Computed values

| formula | symmetry | method | formation energy referenced to the I41/amd phases of TiO₂ and ZrO₂ [meV atom⁻¹] |
|---|---|---|---|
| ZrTi₃O₈ | C222, no. 21 | rigid-ion Morse (force field) | 12.62 |